First-principles data

* Mg2H2GeO5 (space group #44), at the lattice parameters of Mg2H2SiO5: PBE+D3(BJ) calculated lowest direct bandgap 4.196 eV